Simulation summary

| Compound | Space group | System | Theory | Remark | Volume per atom [Å³/atom] |
|---|---|---|---|---|---|
| Ti10FeCo | I4/mmm | - | DFT-PBEsol | - | 15.2 |
| PtCo8Nb3 | P3m1, No. 156 | at 9 GPa | DFT-r2SCAN | - | 12.2 |
| MnFe3B4 | Pmm2 | - | DFT-r2SCAN | - | 8.2 |
| TaTiVB3 | Imm2, No. 44 | - | DFT-r2SCAN | - | 11.2 |
| LaAlSe3 | R-3c | - | MACE-MPA-0+D3(BJ) (machine-learned potential) | - | 23.2 |
| SnMgCu4 | C2/m, No. 12 | - | PET-MAD-S 1.6 (machine-learned potential) | - | 14.4 |
| PtCo6Ge4 | P3m1, No. 156 | - | DFT-r2SCAN | doubtful | 13.2 |
| Ca5P8 | C2/m, No. 12 | biaxial ε∥ = -1%, (001) plane | DFT-r2SCAN | - | 22.2 |
| AlCu2Au | P2_1/m, No. 11 | - | EAM (force field) | - | 14.6 |
| Ni9PtFeMn | P4mm, No. 99 | biaxial ε∥ = -3.6%, (001) plane | SevenNet-l3i5 (machine-learned potential) | - | 11.0 |
| Nb2V2B3 | C2/m | - | HSE12s+SOC | - | 12.0 |
| HgCu2SiS4 | I-42m, No. 121 | - | DFT-HSE06 | - | 19.5 |